Ba2Si3O8 (dibarium trisilicate) [P21, no. 4]
functional: DFT (r2SCAN)
electron density of states mass: 0.47 m_e
effective density of conduction states at 300 K: 8.2e+18 per cm³
distance to the next conduction band: 0.84 eV
hole mass: 36 m_e
hole density of states mass: 10 m_e
effective density of valence states at 300 K: 8.2e+20 per cm³

BeIn2Po4 [I-4, no. 82]
functional: r²SCAN+rVV10
electron density of states mass: 0.069 m_e
effective density of conduction states at 300 K: 4.6e+17 per cm³
distance to the next conduction band: 0.45 eV
hole mass: 0.38 m_e
hole density of states mass: 0.98 m_e
effective density of valence states at 300 K: 2.5e+19 per cm³

CsCdAsCl6 [P312, no. 149]
functional: r²SCAN+rVV10
electron density of states mass: 3.1 m_e
effective density of conduction states at 300 K: 1.3e+20 per cm³
distance to the next conduction band: 0.24 eV
hole mass: 18 m_e
hole density of states mass: 18 m_e
effective density of valence states at 300 K: 2e+21 per cm³

Li4(OH)3Cl [P21/m, no. 11]
functional: DFT (r2SCAN)
electron density of states mass: 0.61 m_e
effective density of conduction states at 300 K: 1.2e+19 per cm³
distance to the next conduction band: 1.48 eV
hole mass: 11 m_e
hole density of states mass: 8.8 m_e
effective density of valence states at 300 K: 6.6e+20 per cm³

KEuPSe4 [Pnma, no. 62]
functional: r²SCAN+rVV10
electron density of states mass: 1.4 m_e
effective density of conduction states at 300 K: 4.4e+19 per cm³
distance to the next conduction band of its spin: 0.00 eV
distance to the conduction bottom of the other spin: 0.04 eV
hole density of states mass: 20 m_e
effective density of valence states at 300 K: 2.3e+21 per cm³

Ba5As2PO [Cmc21]
functional: r²SCAN+rVV10
electron density of states mass: 5.5 m_e
effective density of conduction states at 300 K: 3.2e+20 per cm³
distance to the next conduction band of its spin: 0.00 eV
hole mass: 1.1 m_e
hole density of states mass: 2.2 m_e
effective density of valence states at 300 K: 8e+19 per cm³

RbTl(SeO4)2 [R-3]
functional: DFT (r2SCAN)
electron density of states mass: 0.68 m_e
effective density of conduction states at 300 K: 1.4e+19 per cm³
distance to the next conduction band: 2.47 eV
hole mass: 5.0 m_e
hole density of states mass: 8.1 m_e
effective density of valence states at 300 K: 5.7e+20 per cm³

CaMoF5 [P21/c]
functional: r²SCAN+U
electron density of states mass: 2.2 m_e
effective density of conduction states at 300 K: 8e+19 per cm³
distance to the next conduction band of its spin: 0.00 eV
distance to the conduction bottom of the other spin: 0.42 eV
hole density of states mass: 16 m_e
effective density of valence states at 300 K: 1.7e+21 per cm³

BSe [R3m]
functional: r²SCAN+rVV10
electron density of states mass: 1.7 m_e
effective density of conduction states at 300 K: 5.6e+19 per cm³
distance to the next conduction band: 0.84 eV
hole mass: 0.60 m_e
hole density of states mass: 1.0 m_e
effective density of valence states at 300 K: 2.6e+19 per cm³

Na3AcO3 [Pm-3m, no. 221]
functional: DFT (r2SCAN)
electron density of states mass: 0.39 m_e
effective density of conduction states at 300 K: 6.2e+18 per cm³
distance to the next conduction band: 4.46 eV
hole mass: 0.75 m_e
hole density of states mass: 15 m_e
effective density of valence states at 300 K: 1.5e+21 per cm³

YAcFe2O6 [Cm, no. 8]
functional: r²SCAN+U
electron density of states mass: 16 m_e
effective density of conduction states at 300 K: 1.6e+21 per cm³
distance to the next conduction band of its spin: 0.02 eV
hole mass: 1.0 m_e
hole density of states mass: 1.7 m_e
effective density of valence states at 300 K: 5.5e+19 per cm³

CsNdO2 [P63/mmc, no. 194]
functional: DFT (r2SCAN)
electron density of states mass: 1.2 m_e
effective density of conduction states at 300 K: 3.4e+19 per cm³
distance to the next conduction band: 0.49 eV
hole mass: 3.1 m_e
hole density of states mass: 5.6 m_e
effective density of valence states at 300 K: 3.3e+20 per cm³

Rb6Br2Cl3F [C2/m, no. 12]
functional: r²SCAN+rVV10
electron density of states mass: 0.43 m_e
effective density of conduction states at 300 K: 7.2e+18 per cm³
distance to the next conduction band: 1.25 eV
hole mass: 4.2 m_e
hole density of states mass: 4.8 m_e
effective density of valence states at 300 K: 2.7e+20 per cm³

Cs2RbAl3F12 [R-3m, no. 166]
functional: DFT (r2SCAN)
electron density of states mass: 0.49 m_e
effective density of conduction states at 300 K: 8.6e+18 per cm³
distance to the next conduction band: 1.71 eV
hole mass: 15 m_e
hole density of states mass: 31 m_e
effective density of valence states at 300 K: 4.3e+21 per cm³

InS (indium monosulfide) [R-3m, no. 166]
functional: DFT (r2SCAN)
electron density of states mass: 0.52 m_e
effective density of conduction states at 300 K: 9.4e+18 per cm³
distance to the next conduction band: 1.53 eV
hole mass: 0.32 m_e
hole density of states mass: 1.2 m_e
effective density of valence states at 300 K: 3.4e+19 per cm³

TiMnCoGe [F-43m]
functional: DFT (r2SCAN)
electron density of states mass: 5.1 m_e
effective density of conduction states at 300 K: 2.9e+20 per cm³
distance to the next conduction band: 0.14 eV
hole mass: 0.56 m_e
hole density of states mass: 1.1 m_e
effective density of valence states at 300 K: 2.7e+19 per cm³

Gd2CF2 [P-3m1, no. 164]
functional: DFT (r2SCAN)
electron density of states mass: 1.2 m_e
effective density of conduction states at 300 K: 3.2e+19 per cm³
distance to the next conduction band of its spin: 0.00 eV
hole mass: 3.4 m_e
hole density of states mass: 11 m_e
effective density of valence states at 300 K: 8.8e+20 per cm³

Cs2Te2 [Pbam, no. 55]
functional: r²SCAN+rVV10
electron density of states mass: 2.3 m_e
effective density of conduction states at 300 K: 8.8e+19 per cm³
distance to the next conduction band: 0.05 eV
hole mass: 0.80 m_e
hole density of states mass: 0.99 m_e
effective density of valence states at 300 K: 2.5e+19 per cm³

GeS2F12 [Pnnm]
functional: r²SCAN+rVV10
electron density of states mass: 6.5 m_e
effective density of conduction states at 300 K: 4.1e+20 per cm³
distance to the next conduction band: 0.00 eV
hole mass: 3.5 m_e
hole density of states mass: 6.1 m_e
effective density of valence states at 300 K: 3.8e+20 per cm³

VOF2 (vanadyl difluoride) [P1, no. 1]
functional: r²SCAN+U
electron density of states mass: 8.0 m_e
effective density of conduction states at 300 K: 5.7e+20 per cm³
distance to the next conduction band of its spin: 0.00 eV
distance to the conduction bottom of the other spin: 0.29 eV
hole mass: 6.1 m_e
hole density of states mass: 6.8 m_e

CsLiCdP2O7 [Pmc21, no. 26]
functional: DFT (r2SCAN)
electron density of states mass: 0.57 m_e
effective density of conduction states at 300 K: 1.1e+19 per cm³
distance to the next conduction band: 0.64 eV
hole mass: 12 m_e
hole density of states mass: 8.0 m_e
effective density of valence states at 300 K: 5.7e+20 per cm³

Tl2HgSnSe4 [I-42m, no. 121]
functional: r²SCAN+rVV10
electron density of states mass: 0.64 m_e
effective density of conduction states at 300 K: 1.3e+19 per cm³
distance to the next conduction band: 1.37 eV
hole mass: 0.51 m_e
hole density of states mass: 0.58 m_e
effective density of valence states at 300 K: 1.1e+19 per cm³

Li4PbSnO6 [C2]
functional: DFT (r2SCAN)
electron density of states mass: 0.49 m_e
effective density of conduction states at 300 K: 8.6e+18 per cm³
distance to the next conduction band: 3.43 eV
hole mass: 2.9 m_e
hole density of states mass: 6.6 m_e
effective density of valence states at 300 K: 4.2e+20 per cm³

Li2AgSb [F-43m]
functional: DFT (r2SCAN)
electron density of states mass: 0.12 m_e
effective density of conduction states at 300 K: 1.1e+18 per cm³
distance to the next conduction band: 1.61 eV
hole mass: 0.21 m_e
hole density of states mass: 0.94 m_e
effective density of valence states at 300 K: 2.3e+19 per cm³

K3Bi2V3O12 [C2/c, no. 15]
functional: DFT (r2SCAN)
electron density of states mass: 6.1 m_e
effective density of conduction states at 300 K: 3.8e+20 per cm³
distance to the next conduction band: 0.00 eV
hole mass: 3.6 m_e
hole density of states mass: 5.5 m_e
effective density of valence states at 300 K: 3.3e+20 per cm³

Rb5Cl2F3 [C2/m, no. 12]
functional: r²SCAN+rVV10
electron density of states mass: 0.46 m_e
effective density of conduction states at 300 K: 7.9e+18 per cm³
distance to the next conduction band: 1.80 eV
hole mass: 4.1 m_e
hole density of states mass: 6.2 m_e
effective density of valence states at 300 K: 3.8e+20 per cm³

RbAcHgO3 [P21/m, no. 11]
functional: DFT (r2SCAN)
electron density of states mass: 0.76 m_e
effective density of conduction states at 300 K: 1.7e+19 per cm³
distance to the next conduction band: 0.16 eV
hole mass: 3.3 m_e
hole density of states mass: 6.1 m_e
effective density of valence states at 300 K: 3.7e+20 per cm³

Rb4Fe2S5 [P-1, no. 2]
functional: r²SCAN+rVV10
electron density of states mass: 18 m_e
effective density of conduction states at 300 K: 2e+21 per cm³
distance to the next conduction band of its spin: 0.08 eV
hole mass: 9.7 m_e
hole density of states mass: 8.0 m_e
effective density of valence states at 300 K: 5.6e+20 per cm³

PaIrS4 [Cccm, no. 66]
functional: DFT (r2SCAN)
electron density of states mass: 1.6 m_e
effective density of conduction states at 300 K: 4.8e+19 per cm³
distance to the next conduction band: 0.33 eV
hole mass: 1.0 m_e
hole density of states mass: 1.3 m_e
effective density of valence states at 300 K: 3.5e+19 per cm³

Zn2PdO4 [P4122, no. 91]
functional: DFT (r2SCAN)
electron density of states mass: 2.3 m_e
effective density of conduction states at 300 K: 8.8e+19 per cm³
distance to the next conduction band: 0.00 eV
hole mass: 5.9 m_e
hole density of states mass: 16 m_e
effective density of valence states at 300 K: 1.6e+21 per cm³

Tl2CeNdS4 [P2/m, no. 10]
functional: r²SCAN+rVV10
electron density of states mass: 4.2 m_e
effective density of conduction states at 300 K: 2.2e+20 per cm³
distance to the next conduction band of its spin: 0.03 eV
hole density of states mass: 24 m_e
effective density of valence states at 300 K: 3e+21 per cm³
distance to the next valence band of its spin: 0.97 eV

Ce2SiCl2 [R-3m, no. 166]
functional: r²SCAN+rVV10
electron density of states mass: 1.5 m_e
effective density of conduction states at 300 K: 4.4e+19 per cm³
distance to the next conduction band of its spin: 0.00 eV
hole mass: 41 m_e
hole density of states mass: 31 m_e
effective density of valence states at 300 K: 4.3e+21 per cm³